Computed values

At the DFT (r2SCAN) level, Cs1 F4 Tl1 (P4/mmm) shows a net magnetic moment of 0.00 μB per atom.
At the r2SCAN+rVV10 level, Li1 P2 Sb1 Se6 (P21) shows a net magnetic moment of 0.00 μB per atom.
At the DFT (r2SCAN) level, potassium stannate (K2SnO3) (Cmc21) shows a net magnetic moment of 0.00 μB per atom.
According to r2SCAN+rVV10, Cl7 Cs3 Sn2 (I4/mmm) has a net magnetic moment of 0.00 μB per atom.
According to DFT (r2SCAN), LiSnBi (F-43m) has a net magnetic moment of 0.00 μB per atom.
At the DFT-PBE level, C1 Ge1 Mn3 (R-3m) shows a net magnetic moment of 0.00 μB per atom.
At the DFT-PBEsol level, Be3 Ti2 Zn1 (R-3m) shows a net magnetic moment of 0.36 μB per atom.
According to DFT (r2SCAN), Ca1 P2 Tc2 (I4/mmm) has a net magnetic moment of 0.00 μB per atom.
According to DFT (r2SCAN), B7 Na3 O12 (P-1) has a net magnetic moment of 0.00 μB per atom.
According to rev-vdW-DF2, Tl2SnO2 (R-3m) has a net magnetic moment of 0.00 μB per atom.
According to DFT (r2SCAN), Nd2V2O4(SeO3)4·H2O (C2/c) (remark: 4f moments left out) has a net magnetic moment of 0.00 μB per atom.
At the optB86b-vdW level, ThH2Br2 (P63mc) shows a net magnetic moment of 0.00 μB per atom.